the study of a defect in DD-RSH-CAM (with r²SCAN+rVV10's lattice and size correction) run on (N2Se2S)(CF3SO3) (P21/c), v_F defect finished: distance of the F vacancy's deepest level from a band edge, by DD-RSH-CAM = 0.49 eV, defect's donor level by DD-RSH-CAM, below the conduction-band bottom = 2.67 eV